Computed values

When tetragonal LaZn3Si (space group I4mm, No. 107) is calculated with r2SCAN meta-GGA, the volume is 18.7 Å³/atom.
When K2NpSnO6 (space group Fm-3m) is calculated with r2SCAN shifted to the HSE06 gap, the n(0) is 2.05, the high-frequency dielectric constant ε_∞ is 4.20, the 589 nm refractive index is 2.12, the Abbe coefficient is 20, the direct absorption edge (α = 1 μm⁻¹) is 4.06 eV and the computed onset energy in excess of the band gap E_g is 0.77 eV.